cobalt diboride (CoB2) (P63/mmc); OFR2; DOS near EF (about ±0.2 eV): 0.408 states/eV per atom